Computed values

rev-vdW-DF2 gives CHCHCH(ads) → C2H2(ads) + CH(ads) on η2-phase CuAl(001), Al/Cu-terminated, Miller indices referred to axes b < c < a (remark: not checked against measurements) an energy change of the surface reaction, each species adsorbed on its own of 0.63 eV.

r²SCAN+rVV10//rev-vdW-DF2 gives AlH2(N(CH3)2)(a) → AlH(N(CH3)2)(a) + H(a) on NiAl (100) with Al termination (remark: this method puts whole depositions too far uphill) an energy change of the surface reaction, each species adsorbed on its own of 0.13 eV.

r²SCAN+rVV10//rev-vdW-DF2 predicts that the reaction Sc(N(CH3)2)2* → Sc(CH3NCH2)(N(CH3)2)* + H* on Sc/Si-terminated ScSi(010) (axes c < a < b) (remark: this method puts whole depositions too far uphill) has an energy change of the surface reaction, each species adsorbed on its own of -0.50 eV.

rev-vdW-DF2//r²SCAN+rVV10 gives the etch step (*Ge)(*Si)(*SiF)GeF + F2(g) → (*Ge)(*Si)GeF2 + *SiF2 (F2 breaking the Ge-Si dimer bond) on (100) surface of Si0.5Ge0.5 in the 2×1 reconstruction with one F at each end of every dimer (at the Ge that starts bonded to F at 1.75, Si at 2.40, Si at 2.47 and Ge at 2.44 Å, whose 2.47 Å bond breaks, 1.22 nm² cell) (remark: not checked against measurements; one random arrangement of the alloy) a product energy minus the sum of the isolated reactant energies of -7.26 eV.

r²SCAN+rVV10//rev-vdW-DF2 gives the reaction CH3CH2OH* → CH3CHOH* + H* on Ru(0001) precovered with 1.3 COD per nm² (1.59 nm² cell, cod: 1,5-cyclooctadiene) (remark: not checked against measurements) an energy change of the surface reaction, each species adsorbed on its own of -0.25 eV.

RPBE//rev-vdW-DF2 predicts that the reaction CCHCHCHCO* → CHCHCHC* + CO* on Rh(100) (remark: not checked against measurements) has an energy change of the surface reaction, each species adsorbed on its own of -0.93 eV.

optB88-vdW//rev-vdW-DF2 predicts that the elementary step SiBrN(CH3)2* → N(CH3)2* + SiBr* over Mo/Si-terminated MoSi2(110) (tetragonal phase) (remark: not checked against measurements) has an energy change of the surface reaction, each species adsorbed on its own of 0.29 eV.

rev-vdW-DF2 gives the dissociation step *Zn(C2H5)Cl → *ZnCl + *C2H5 on the (111) facet of Ir (remark: this method puts whole depositions too far uphill; a bond is so stretched that an adsorbate may be little more than its pieces) an energy change of the surface reaction, each species adsorbed on its own of -0.64 eV.

RPBE//rev-vdW-DF2 gives CH3CH2CH2* dissociating to CH3CH2CH* + H* on Al/Cu-terminated θ-CuAl2(101) (remark: not checked against measurements) an energy change of the surface reaction, each species adsorbed on its own of 0.68 eV.

RPBE//rev-vdW-DF2 predicts that SiHCl3* ⟶ SiHCl2* + Cl* on a 15.8 nm⁻² Si-precovered, Si-terminated PtSi(011) surface (b < a < c) (1.58 nm² cell) (remark: not checked against measurements; the surface itself rearranges; the layer rearranges into a lower form than its reference; the layer rearranges into a higher form than its reference, and a lower one may exist; the search may have missed a lower arrangement of the layer) has an energy change of the surface reaction, each species adsorbed on its own of -1.09 eV.

optB88-vdW//rev-vdW-DF2 gives scission of a ring bond in cyclo[C(CH3)(NCH3)N(CH3)Si]*, yielding SiC(CH3)(NCH3)2*, on Ni(111) (remark: not checked against measurements; a bond is so stretched that an adsorbate may be little more than its pieces) an energy change of the surface reaction, each species adsorbed on its own of 1.17 eV.

r²SCAN+rVV10//rev-vdW-DF2 predicts that the CHCCHCHCHO* + O* → CHCCHCHCO* + OH* step on the (111) surface of Pt (remark: not checked against measurements) has an energy change of the surface reaction, each species adsorbed on its own of -0.64 eV.

r²SCAN+rVV10 gives the reaction H* + H* → H2(g) (recombinative desorption) at facing atoms of two dimer rows (Ge-H and Ge-H) on otherwise clean Ge(001)-2×1 (2.56 nm² cell) (remark: not checked against measurements) a reaction energy to the separated products of 0.84 eV, a ΔEr to the adsorbed product state, prior to desorption of 0.78 eV and a desorption energy of the gas-phase product of 0.06 eV.

optB88-vdW//rev-vdW-DF2 predicts that cyclo[CCCHCHCHCH]* to CCHCHCHCHC* over Si-terminated Mo5Si3(110) (remark: not checked against measurements) has an energy change of the surface reaction, each species adsorbed on its own of 0.67 eV.

HSE06-D3(BJ)//r²SCAN+rVV10 gives the ligand transfer F* + TiBr4 → Br* + TiFBr3, which hands Br to a top Zn atom (originally bonded to 4 F and 1 O) on fluorinated w-ZnO(10-10) (11.9 F/nm²) (1.34 nm² cell) (remark: not checked against measurements; the surface is metastable, as it has a lower form) a ΔE (separated reactants → separated products) of -0.94 eV, an energy of reaction from the isolated reactants to the adsorbed products, without desorption of -1.74 eV and a desorption energy of the volatile product of 0.79 eV.

r²SCAN+rVV10//rev-vdW-DF2 gives the reaction Al(C2H5)(EtCp)* → Al(EtCp)* + C2H5* on Al/Ru-terminated RuAl(110) (remark: this method puts whole depositions too far uphill; an adsorbate's ring lies on the surface, and has nearly left its metal; the slab's lower magnetic state isn't used) an energy change of the surface reaction, each species adsorbed on its own of -0.20 eV.